{"formula": "La2Rh3AgSn4", "sg": "P-4m2", "xc": "DFT-r2SCAN", "ε_2 at 3 eV excluding the intraband (Drude) term": 7.9, "ε_2 at 5 eV excluding the intraband (Drude) term": 7.0}
{"formula": "V5WMo6", "sg": "Immm", "xc": "DFT-r2SCAN", "ε_2 at 3 eV excluding the intraband (Drude) term": 22, "ε_2 at 5 eV excluding the intraband (Drude) term": 17}